| Formula | System | Theory | Transmission coefficient κ (Eckart tunneling, highest TS, 100 °C) | Transmission coefficient κ (Eckart tunneling, highest TS, 200 °C) | Transmission coefficient κ (Eckart tunneling, highest TS, 300 °C) | Transmission coefficient κ (Eckart tunneling, highest TS, 400 °C) |
|---|---|---|---|---|---|---|
| ligand-exchange pathway from WH2Br3 + SiH4 to WH3Br2 + SiH3Br in the gas phase | - | ωB97M-V//ωB97X-D3(BJ) | 1 | 1 | 1 | 1 |
| reaction of SnH2Cl2 with H2 to form SnH3Cl and HCl in the gas phase | - | ωB97M-V//ωB97X-D3(BJ) | 2.1 | 1.5 | 1.3 | 1.2 |
| gas-phase activation of PH3 by Rh(Me-amd)(CO)2 to give the oxidative addition product RhH(Me-amd)(PH2)(CO)2 | Me-amd: N,N'-dimethylacetamidinate | ωB97M-V//ωB97X-D3(BJ) | 1 | 1 | 1 | 1 |
| protolysis of Pt(MeCp)Me3 with HBr in the gas phase, yielding Pt(CH3)3Br + MeCpH | MeCpH: 1-methylcyclopentadiene | ωB97M-V//ωB97X-D3(BJ) | 1 | 1 | 1 | 1 |
| gas-phase abstraction Ru(MeCp)2 + O → Ru(cyclo[C(CH2)CHCHCHCH])(MeCp) + OH | - | ωB97M-V//ωB97X-D3(BJ) | 2.1 | 1.7 | 1.4 | 1.3 |
| gas-phase reaction Ru(cyclo[CHCHCHCHN])(EtCp) + SiF(OSiH3)3 → Ru(cyclo[CHCHCHCHN])F + Si(OSiH3)3(cyclo[C(CH2CH3)CHCHCHCH]) | second reactant: a molecular model of a fluoride; surface modeled: silica | ωB97M-V//ωB97X-D3(BJ) | 1 | 1 | 1 | 1 |
| reaction of ZrCl4 with HBr to form ZrBrCl3 and HCl in the gas phase | - | ωB97M-V//ωB97X-D3(BJ) | 1.1 | 1.1 | 1 | 1 |
| gas-phase abstraction from SiHCl3 by GeH3 to form SiHCl2 and GeH3Cl | - | ωB97M-V//ωB97X-D3(BJ) | 1.1 | 1.1 | 1 | 1 |